{"compound": "TcHg7GeAs6P6", "space_group": "R3", "method": "r2SCAN+rVV10", "volume [Å³/atom]": 23.5}
{"compound": "KNi₄Sc₁₆Ge₄Te₁₆", "space_group": "P6̄m2, No. 187", "method": "r2SCAN+rVV10", "volume [Å³/atom]": 26.4}
{"compound": "SnV₂I₆", "space_group": "P3̄m1, No. 164", "method": "r2SCAN+rVV10", "volume [Å³/atom]": 34.6}
{"compound": "Sm₃Ni₃Sb₄", "space_group": "I4̄3d, No. 220", "method": "DFT (r2SCAN)", "volume [Å³/atom]": 21.9}